Calculated properties

We ran DFT (PBEsol) on a neutral magnesium-on-chlorine antisite (next to 2 Mg and 1 Mn) in a sheet of Mg2MnCl6 (27-atom supercell) (remark: doubtful) and found that its valence band maximum below the vacuum level is 4.35 eV.
When the (10-11) surface of Fe7Pt6 (space group R-3m) (8.1 Å film) is calculated with MEAM (force field), the surface energy per unit area is 2.44 J/m^2.
We ran HISS on Fe4IrAl5 (space group P4/mmm, tetragonal) (remark: doubtful: the run may have ended in a false, metastable or unconverged electronic or spin state) and found that its magnetization M is 0.76 μ_B/atom.
We ran MS-B86bl on Bi substituting for Sb in Sr3BSbO3 (space group P63/mmc) (1 in 6) (remark: doubtful: it includes the strain energy of another functional's geometry) and found that its ΔE_sub is 0.40 eV.
When a (11-20)-oriented In5Te2Se2S surface (space group R3m, rhombohedral) (film thickness 4.2 Å) is calculated with DFT (PBEsol), the surface energy per unit area is 0.23 J/m^2.
When PtAgCuAl9 (space group P4mm, tetragonal) is calculated with DFT (PBEsol), the DOS near E_F (about ±0.4 eV) is 0.302 states/eV per atom.
When Si substituting for P in Cu3PSe4 (space group I-42m) (1 in 4) is calculated with DFT (r2SCAN), the cell parameter a is 5.487 angstrom, the cell length c is 10.88 angstrom, the average of the 4 shortest interatomic distances from the doping site is 2.302 angstrom and the relative change in volume per atom is 0.089 %.
We ran N12 on Pd2Au3In8 (space group Cmmm, orthorhombic) and found that its DOS near E_F (about ±0.4 eV) is 0.363 states/eV per atom.
When MoWO6 (space group P4mm) is calculated with TPSS (remark: doubtful: it includes the strain energy of another functional's geometry), the WO3–MoO3 mixing energy (P4/nmm endmembers as reference) is 2.201 meV per atom.
We ran DFT (r2SCAN) on Sb substituting for Sn in Ti5Ga2Sn (space group Fmmm) (1 in 4) and found that its cell parameter a is 9.695 angstrom, its b-axis lattice constant is 9.712 angstrom, its cell length c is 11.65 angstrom, its average of the 10 shortest interatomic distances from the doping site is 2.844 angstrom and its relative change in volume per atom is -0.185 %.
We ran SG4 on a tin substitutional on indium in Sc3InGaN5 (space group R3m, rhombohedral) (substituted fraction x = 1/4) (remark: doubtful: it includes the strain energy of another functional's geometry) and found that its ΔE_sub is -0.08 eV.
We ran DFT (r2SCAN) on a (001)-oriented Ta2Ru surface (space group I4/mmm, tetragonal) (film thickness 19.3 Å) and found that its DOS near E_F (about ±0.2 eV) is 1.043 states/eV per atom.
When Cs3TeO4F (space group P-43m, cubic) is calculated with G0W0+BSE, the E_B of the lowest-lying direct exciton is 2.857 eV, the E_X (lowest bright state) is 4.762 eV and the refractive index at λ = 589 nm from the Bethe–Salpeter equation is 1.575.
When an arsenic substitutional on sulfur (site 5 of 8) in Sn3Pt2S8Se2 (space group P3m1, trigonal) (substituted fraction x = 1/24) is calculated with HSE06+D3(BJ), the theoretical largest energy gap near the Fermi level is 0.409 eV and the theoretical E_LUMO − E_HOMO is 0.000 eV.
We ran MACE-MPA-0 (machine-learned potential) on PtCu5Zn6 (space group Immm, orthorhombic) and found that its arithmetic mean of the Voigt and Reuss shear moduli is 37.39 GPa, its Hill-averaged Young's modulus is 101.6 GPa, its isotropic Poisson ratio (VRH) is 0.358, its longitudinal wave velocity of the polycrystalline aggregate is 4.242 km s⁻¹, its transverse sound velocity v_t of the polycrystalline aggregate is 1.994 km s⁻¹ and its Θ_D (elastic) is 281.9 K.
We ran DFT (PBEsol) on a neutral silver-on-germanium antisite in Ag2GeTe3 (space group Cm, monoclinic) (30-atom supercell) and found that its average outward displacement of the defect's nearest neighbors is 0.053 angstrom and its largest atomic shift in the host crystal is 0.123 angstrom.
When Co2PtSi2 (space group P4/mbm, tetragonal) is calculated with DFT (PBEsol), the cell volume per atom is 11.6 Å³/atom.
We ran DFT (PBEsol) on a neutral vacant carbon site (next to 3 Ta and 3 V) in TaNb3V2C3 (space group P3m1, trigonal) (36 atoms per supercell, pure elements as reference) and found that its E_form is 3.03 eV.
We ran hybrid DFT (HSE06) on a (10-10)-oriented Sc3Cu4Si2 surface (space group P-62m, hexagonal) (film thickness 16.4 Å) and found that its DOS near E_F (about ±0.2 eV) is 0.361 states/eV per atom.
We ran r2SCAN+SOC on a (110)-oriented BaZnP surface (space group C2/m, monoclinic) (film thickness 11.7 Å) and found that its surface energy per unit area is 0.81 J/m^2.
When a sheet of Hf3S4SeTe (space group Cm) (2 layers) is calculated with rVV10 (remark: doubtful), the EA is 5.12 eV.
When a (11-20)-oriented HgGa4P4Se surface (space group R3m, rhombohedral) (film thickness 5.8 Å) is calculated with hybrid DFT (HSE06), the EA is 4.61 eV.
When Ti4NiGe3 (space group I4/mcm, tetragonal) is calculated with DFT (PBEsol), the transverse sound velocity v_t of the polycrystalline aggregate is 3.077 km s⁻¹ and the Θ_D (elastic) is 419.2 K.
We ran r2SCAN+rVV10 on a neutral Ca-on-Fe antisite in CaFeO2Cl (space group C2/m) (30-atom cell) (remark: not the ground state) and found that its total spin magnetic moment of the cell is 24 μ_B and its maximum local spin moment is 3.923 μ_B.
We ran HSE06+D3(BJ) on a lead substitutional on arsenic (3-fold site) in As3Se2 (space group R-3m, rhombohedral) (substituted fraction x = 1/21) and found that its DOS near E_F (about ±0.4 eV) is 0.216 states/eV per atom.
We ran DFT (r2SCAN) on a zinc substitutional on aluminum in YIrAl4Si2 (space group P4/mmm, tetragonal) (substituted fraction x = 1/16) and found that its DOS near E_F (about ±0.4 eV) is 0.278 states/eV per atom.
When a hafnium substitutional on titanium (6-fold site) in Ti4C3Bi (space group P63/mmc, hexagonal) (x_Hf = 3.12%) is calculated with BEEF-vdW, the DOS near E_F (about ±0.4 eV) is 0.507 states/eV per atom.
We ran vdW-DF2 on a (001)-oriented KZrF5 surface (space group Immm, orthorhombic) (film thickness 9.1 Å) and found that its EA is 3.75 eV.
We ran BLYP on an iron substitutional on ruthenium in RuB (space group Immm, orthorhombic) (x_Fe = 25%) and found that its DOS near E_F (about ±0.4 eV) is 0.414 states/eV per atom.
We ran HSEsol on the (001) surface of ZnO (space group Pnma) (10.4 Å film) and found that its valence band maximum below the vacuum level is 6.31 eV. As measured, ZnO (P63mc) has an ionisation energy of 7.4 eV.
We ran hybrid DFT (HSE06) on a (10-10)-oriented ScZrN2 surface (space group R-3m, rhombohedral) (film thickness 9.2 Å) and found that its DOS near E_F (about ±0.2 eV) is 0.224 states/eV per atom.
When Cl substituting for Se in Ga2SeTe2 (space group Cc) (1 in 6) is calculated with MACE-MPA-0 (machine-learned potential), the ΔE_sub is -0.88 eV.